* MnSc₃Se₆ (R3): r2SCAN Mn–Se nearest-neighbor distance 2.60 Å, Sc–Se nearest-neighbor distance 2.67 Å
* LiAm(CN₂)₂ (P2₁/m): r2SCAN formation enthalpy -0.7 eV atom⁻¹
* Sr₃ZrTi₂O₉ (P3̄m1): r2SCAN shifted to the HSE06 gap direct absorption edge (α = 1 μm⁻¹) 4.11 eV, calculated absorption onset relative to the band gap 0.39 eV, direct absorption edge (α = 10 μm⁻¹) 4.43 eV, α_direct at λ = 589 nm 0.00 per μm, ideal solar cell efficiency for a 0.5 μm thick absorber with direct absorption only 0.0 %
* FeIr₂Al₄ (R3̄m): r2SCAN absolute local spin moment on Fe including SOC 2.56 Bohr magnetons, net spin magnetisation including spin-orbit coupling 2.51 μB per formula unit
* CaTiO₃ (R3̄): r2SCAN hole effective mass in the ab plane 2.2 m₀, m_h* along c 14 m₀
* ErPtGe₂ (Immm): r2SCAN Er 5d orbital occupancy per atom 2.1, erbium 5d band centre (filled states only, Fermi level at zero) -3.22 eV, Pt 5d orbital occupancy per atom 8.9, platinum 5d band centre (filled states only, Fermi level at zero) -4.53 eV, Ge 4s orbital occupancy per atom 1.4, germanium 4s band centre (filled states only, Fermi level at zero) -9.35 eV
* CaCu3Fe2Sb2O12 (Pn-3): r2SCAN+U local magnetic moment on Cu -0.68 Bohr magnetons, local magnetic moment on Fe 4.02 Bohr magnetons
* Sr₃SbSe₄ (I4/mmm): r2SCAN+rVV10 average Bader charge of Sr 1.51 e, average Bader charge of Sb 0.56 e, average Bader charge of Se -1.27 e
* Li₂LaPuF₈ (I4̄): HSE06 calculated minimum direct band gap 3.71 eV
* Ca3Bi2Te6 (R-3m): r2SCAN shifted to the HSE06 gap+SOC long-wavelength refractive index 4.09, high-frequency dielectric constant 16.7, real part of the complex refractive index at 589 nm 4.07, static electronic birefringence 0.901, birefringence (λ = 589 nm) 0.251, direct absorption edge (α = 1 μm⁻¹) 0.33 eV
* Ag3Pd3Se8 (R-3m): r2SCAN mean atoms-in-molecules (AIM) basin volume for Ag 21.6 Å3, mean atoms-in-molecules (AIM) basin volume for Pd 16.0 Å3, mean atoms-in-molecules (AIM) basin volume for Se 25.5 Å3
* La3Mg3PdAu2 (P-62m): r2SCAN La 5d orbital occupancy per atom 2.5, lanthanum 5d band centre (filled states only, Fermi level at zero) -1.97 eV, La 4f orbital occupancy per atom 0.2, lanthanum 4f band centre (filled states only, Fermi level at zero) -1.67 eV, Pd 4d orbital occupancy per atom 9.5, palladium 4d band centre (filled states only, Fermi level at zero) -3.18 eV
* TaNb5Ru6 (Immm): r2SCAN mean atoms-in-molecules (AIM) basin volume for Ta 12.6 Å3, mean atoms-in-molecules (AIM) basin volume for Nb 13.5 Å3, mean atoms-in-molecules (AIM) basin volume for Ru 18.2 Å3
* AgScSn₂Te₄ (P2/m): r2SCAN+rVV10 calculated SOC-corrected band gap 0.00 eV
* K₂InGaO₄ (I4̄): r2SCAN effective mass of electrons in the (001) plane 0.41 m₀, effective electron mass in the c direction 0.38 m₀
* Pd5PbSb (P4/mmm): r2SCAN bare conduction-electron plasma energy E_p 4.26 eV, lowest of the three principal unscreened plasma energies 4.07 eV, plasmonic quality factor −ε_1/ε_2 at 633 nm 0.55, absorptance averaged over the solar spectrum in the opaque limit 37 %, VLT (10 nm film) 25 %, spectral width of the hyperbolic regime 0.00 eV